Calculated properties

tetragonal K$_2$MgB$_4$N$_4$H$_{20}$ [I4$_1$/a] by r2SCAN meta-GGA -> elastic stiffness C11 21.7 GPa, elastic stiffness C12 13.3 GPa, elastic stiffness C13 8.2 GPa, elastic stiffness C33 26.2 GPa, elastic stiffness C44 4.9 GPa, elastic stiffness C66 8.0 GPa